Simulation summary

Calculations on a vacancy–N defect pair (V_{Ga}–N_{As}) in zincblende GaAs in F-43m (charge -1, spin 1, about Cs symmetry, nucleus: As with 4 Ga at 2.45 to 2.48 Å, 4.08 Å from the atom with the most spin, mean of 2 alike) with DD-PBE0 on HSE06 geometries yield a ⁷⁵As nuclear quadrupole coupling constant of 12.2 MHz and a net spin within the atom's Voronoi cell of 0.046 electrons.